DFT results

Compound; Space group; System; Functional; Calculated band gap [eV]; lab value
Ga2TeS; Fmmm; at the lattice parameters of Al2TeS; DFT (LDA); 0.00; -
WS2; P63/mmc; +3% uniaxial strain along [11-20], other dimensions held; GW (G0W0@PBE); 1.34; unstrained WS2 (P63/mmc): band gap 1.3 eV (approximate)